Simulation summary

formula  space group  theory  result
InGaSb$_2$  P3m1  PET-OMAD-S (machine-learned potential)  shear modulus (Hill average) 20.95 GPa; Young's modulus (Hill average) 54.20 GPa; elastic constant C11 70.84 GPa; elastic constant C12 31.72 GPa; elastic constant C13 24.87 GPa; elastic constant C33 89.82 GPa
SrCaMg4  P63mc  MACE-MPA-0 (machine-learned potential)  shear modulus (Hill average) 17.01 GPa; Young's modulus (Hill average) 42.38 GPa; highest zone-centre vibration of the computed cell 239.3 cm⁻¹; energy of mixing from CaMg2 and SrMg2 in the P63/mmc structure 0.106 meV/atom; Poisson's ratio (Hill average) 0.246; longitudinal speed of sound in a polycrystal 4.921 km/s
Fe$_5$Co$_2$Pt$_2$Ni  P2/m  MACE-MPA-0 (machine-learned potential)  shear modulus (Hill average) 69.21 GPa; Young's modulus (Hill average) 184.7 GPa; Poisson's ratio (Hill average) 0.334; longitudinal speed of sound in a polycrystal 5.008 km/s; transverse speed of sound in a polycrystal 2.499 km/s; elastic Debye temperature 358.0 K
Na$_2$BrCl  P4/mmm  PBE  shear modulus (Hill average) 12.53 GPa; Young's modulus (Hill average) 31.45 GPa; energy of mixing from NaCl and NaBr in the Fm-3m structure 11.20 meV/atom; Poisson's ratio (Hill average) 0.255; longitudinal speed of sound in a polycrystal 3.792 km/s; transverse speed of sound in a polycrystal 2.174 km/s